Simulation summary

Ta-V-Pt compound TaVPt6 (No. 123), Hf incorporated on the vanadium sublattice, 1 in 4 / N12 / DOS near EF (about ±0.4 eV) 0.688 states/eV per atom / spin polarization ratio near the Fermi energy 59.06 % / total magnetization of the cell 7.316 Bohr magnetons / largest local spin magnetic moment μ_spin 1.921 Bohr magnetons
K2Cd3SnP4 (Cm) / DFT-PBEsol / compression modulus 38 GPa